According to DFT (LDA), Cu3Au-type TiPt₃ (at 12 GPa) (remark: without LO-TO splitting) has a top optical phonon of 209 cm⁻¹.

At the DFT (r2SCAN) level, tetragonal Ba2 O1 Te1 [P4/nmm, #129] (under +3% shear between [001] and [100]) (remark: without LO-TO splitting) shows a top optical phonon of 372 cm⁻¹.

At the rVV10 level, RuBr3 [C2/m] (remark: without LO-TO splitting) shows a top optical phonon of 223 cm⁻¹.

At the DFT-PBEsol level, CrB-type TaB (+1.5% [001] uniaxial strain, lateral dimensions fixed) (remark: without LO-TO splitting) shows a top optical phonon of 581 cm⁻¹.

According to SevenNet-l3i5 (machine-learned potential), trigonal Ba1 Ca2 Mg1 O8 Si2 [P-3, #147] (remark: without LO-TO splitting) has a top optical phonon of 952 cm⁻¹.

According to DFT (r2SCAN), tetragonal Ge1 In1 Ru3 Si1 [I4/mmm, #139] (remark: without LO-TO splitting) has a top optical phonon of 343 cm⁻¹.

At the DFT (r2SCAN) level, cubic Al6 B1 Ga1 N8 [F-43m, #216] (at 4.5 GPa) (remark: without LO-TO splitting) shows a top optical phonon of 814 cm⁻¹.

According to DFT (r2SCAN), CsYHgSe3 [Cmcm] (remark: without LO-TO splitting) has a top optical phonon of 204 cm⁻¹.

At the DFT-PBEsol level, rock-salt ZrC [Fm-3m] (+2% uniaxial strain along [111], other dimensions held) (remark: without LO-TO splitting) shows a top optical phonon of 433 cm⁻¹. As measured, unstrained ZrC (Fm-3m) has a zone-centre TO phonon of 13 THz (zone-centre optical mode, TO and LO not distinguished).

At the PET-OMAD-S (machine-learned potential) level, orthorhombic Nb1 Ru2 Ta2 W1 [Cmmm, #65] (ε_[001] = +1.5%, uniaxial) (remark: without LO-TO splitting) shows a top optical phonon of 227 cm⁻¹.

At the MACE-MPA-0 (machine-learned potential) level, orthorhombic Hg3 Mg1 O4 [Cmcm, #63] (remark: doubtful: it relaxed to a cell whose proportions differ from the given one's by over 8%; without LO-TO splitting) shows a top optical phonon of 506 cm⁻¹.

According to PET-OMat-S (machine-learned potential), rhombohedral Mn4 S1 Se1 Te2 [R3m, #160] (remark: without LO-TO splitting) has a top optical phonon of 268 cm⁻¹.

According to DFT-PBEsol, hexagonal C2 Ga1 P1 Ta4 [P-6m2, #187] (remark: without LO-TO splitting) has a top optical phonon of 667 cm⁻¹.

According to DFT-PBEsol, MgZnO2 [Pmc21] (remark: without LO-TO splitting) has a top optical phonon of 544 cm⁻¹.

According to SevenNet-0 (machine-learned potential), Ag2ZnF4 [I-4] (remark: without LO-TO splitting) has a top optical phonon of 432 cm⁻¹.

According to DFT-PBEsol, CdGaAlSSe3 [P1] (remark: without LO-TO splitting) has a top optical phonon of 412 cm⁻¹.

At the hybrid DFT (HSE06) level, monoclinic Ca3 Pb1 Sn2 Te6 [C2/m, #12] (+1% (001) biaxial strain, out-of-plane dimension fixed) (remark: without LO-TO splitting) shows a top optical phonon of 160 cm⁻¹.

At the rev-vdW-DF2 level, cubic Cd1 In1 La1 Y1 [F-43m, #216] (remark: without LO-TO splitting) shows a top optical phonon of 127 cm⁻¹.

According to DFT (r2SCAN), orthorhombic Cd1 Ge1 Li2 Se2 Te2 [Fmm2, #42] (+1% biaxial strain parallel to (010)) (remark: without LO-TO splitting) has a top optical phonon of 350 cm⁻¹.

At the DFT (r2SCAN) level, monoclinic Ag2 In2 S1 Se3 [Pm, #6] (ε_[010] = -1%, uniaxial) (remark: without LO-TO splitting) shows a top optical phonon of 343 cm⁻¹.

According to DFT-PBEsol, K2MoF5 [P4/mmm] (remark: not the ground state; doubtful: two programs disagree under PBEsol; without LO-TO splitting) has a top optical phonon of 573 cm⁻¹.

According to DFT-PBEsol, orthorhombic Si6 Ta2 Ti1 [C222, #21] (remark: without LO-TO splitting) has a top optical phonon of 417 cm⁻¹.

At the DFT (r2SCAN) level, tetragonal Hf3 Rh2 Ti1 [P4mm, #99] (-1.5% biaxial strain parallel to (001)) (remark: without LO-TO splitting) shows a top optical phonon of 272 cm⁻¹.

According to BLYP, tetragonal Ge1 Si4 [I-4m2, #119] (remark: without LO-TO splitting) has a top optical phonon of 470 cm⁻¹.